Simulation summary

compound  space group  method  mean atomic volume [A^3/atom]
Hg₂As₃Br  C2/c  r²SCAN+rVV10  25.4
K₂PbW₂O₈  R3̄m  r²SCAN+rVV10  16.4